Calculated properties

An O vacancy (1.7 Å into the monoclinic HfO2(010) from the electrode's outer plane; nearest its centre are Hf at 2.0 Å, Mo at 2.1 Å and Mo at 2.2 Å) in a stack of metal-insulator-metal stack (monoclinic HfO2(010), Mo(110) electrodes, O excess of 5.6 atoms/nm²) was studied in PBEsol on r2SCAN geometries (remark: atoms' shifts narrowly missed their lab check; one small model of the interface), where its initial-state Hf 4f binding-energy shift caused by the defect (one atom 2.0 Å from the defect's centre) equals 0.09 eV, its initial-state Mo 3d binding-energy shift caused by the defect (one atom 2.1 Å from the defect's centre) equals -0.28 eV, its initial-state Mo 3d binding-energy shift caused by the defect (one atom 2.2 Å from the defect's centre) equals -0.33 eV, its initial-state Hf 4f binding-energy shift caused by the defect (one atom 2.2 Å from the defect's centre) equals -0.04 eV, its initial-state O 1s binding-energy shift caused by the defect (one atom 2.2 Å from the defect's centre) equals 0.16 eV and its initial-state O 1s binding-energy shift caused by the defect (one atom 2.3 Å from the defect's centre) equals 0.33 eV.

Interstitial H (charge +1; 0.1 Å into the amorphous SiO2 from the interface; nearest its centre are H at 0.0 Å, O at 1.0 Å and O at 1.6 Å) in a stack of amorphous SiO2 with an amorphous HfO2 overlayer was studied in PBEsol on HSE06 geometries (remark: atoms' shifts narrowly missed their lab check; one small model of the interface), where its initial-state Hf 4f binding-energy shift caused by the defect (one atom 2.7 Å from the defect's centre) equals 0.29 eV, its initial-state Hf 4f binding-energy shift caused by the defect (one atom 2.8 Å from the defect's centre) equals 0.40 eV, its initial-state O 1s binding-energy shift caused by the defect (one atom 2.9 Å from the defect's centre) equals 0.29 eV, its initial-state O 1s binding-energy shift caused by the defect (mean over 2 atoms 3.1 Å from the defect's centre) equals 0.32 eV, its initial-state O 1s binding-energy shift caused by the defect (one atom 3.2 Å from the defect's centre) equals 0.43 eV and its initial-state O 1s binding-energy shift caused by the defect (one atom 3.3 Å from the defect's centre) equals 0.29 eV.